Simulation summary

## cubic copper (No. 225), tin impurity atom on the (111) facet, substitutional Sn in the topmost Cu layer at the base of a close-packed step (type B, triangular microfacet), Sn–Sn spacing 7.6 Å along the step, unreconstructed vicinal (332) with 11.7 Å terraces
DFT-PBEsol results
remark: converged only to about 0.04 eV
work-function shift Δφ with respect to the clean surface: 0.08 eV

## Mo (Im-3m), solute Si on the (110) surface, unreconstructed, with the step along [1-11], on the vicinal (5 4 -1) surface with terraces 11.5 Å wide, one Si per 8.1 Å of step, with Si in place of a step-edge Mo atom
DFT-PBEsol results
remark: converged only to about 0.04 eV
work-function shift Δφ with respect to the clean surface: -0.01 eV

## cubic nickel (No. 225), cadmium impurity atom on the (111) facet, unreconstructed vicinal (557), A-type steps, 12.0 Å terraces, Cd substituting for a mid-terrace surface Ni atom, one per 7.3 Å of step length
DFT-PBEsol results
remark: converged only to about 0.04 eV
work-function shift Δφ with respect to the clean surface: -0.11 eV

## hexagonal ruthenium (No. 194), atomic H_ads on the (0001) face, stepped (01-19), unreconstructed, step type: A (close-packed, square microfacet), step sequence: alternating A/B, avg. terrace width: 10.5 Å, H line density: 1 per 8.1 Å of step, H site: step, bonded neighbors: 2 Ru (step edge)
DFT-PBEsol results
remark: converged only to about 0.04 eV
work-function shift Δφ with respect to the clean surface: 0.06 eV